DFT results

## α-antimony(III) telluride, tellurium-site phosphorus (P_Te), on the 6c site with 3 Sb neighbours at a mean 3.00 Å
HSE06 + a hydrogenic model with r²SCAN's band mass results
remark: an unsure finite-size correction; spin-orbit coupling matters here, and is left out; this method missed its lab check
(0/-) acceptor level above the valence band: 0.00 eV
(0/-) acceptor level below the conduction band: 0.43 eV

## the reaction Ru(dmpd)2* → Ru(CH3C(CH)CHC(CH2)CH3)(dmpd)* + H* on Ru(0001) precovered with 3.8 NH per nm², 1.59 nm² cell, dmpd: 2,4-dimethylpentadienyl
RPBE//rev-vdW-DF2 results
remark: the barrier may be too low, as DFT didn't follow the whole path; the reactant is unbound in this method, so this means little
transition-state energy relative to the adsorbed reactant: 1.00 eV

## monolayer MoS2, with one top S in 16 missing, etch step NF3(g) → F (on 2 Mo) + NF2 (near the surface, with no covalent bond to it) (NF3 breaking its N-F bond), 1.40 nm² cell
rev-vdW-DF2//r²SCAN+rVV10 results
remark: not checked against measurements; the path was followed in a higher electronic state
ΔE (separated reactants → product): -1.65 eV

## bare Cu(111), RuO4 adsorbed on a full inhibitor layer of benzotriazole (bound by benzotriazole → C6H4N3* + ½ H2; 4.7 per nm²), 1.48 nm² cell
transition-state theory on rev-vdW-DF2//r²SCAN+rVV10 results
remark: not checked against measurements; it binds more strongly between the inhibitors; the adsorbed precursor is ionized, so this holds only at about one per cell; with estimated vibrations
kB T² d ln k_des/dT for molecular desorption at 250 °C: 0.51 eV
lg(k_des/s⁻¹), molecular desorption, T = 150 °C: 9.3
lg(k_des/s⁻¹), molecular desorption, T = 250 °C: 10.5
lg(k_des/s⁻¹), molecular desorption, T = 350 °C: 11.3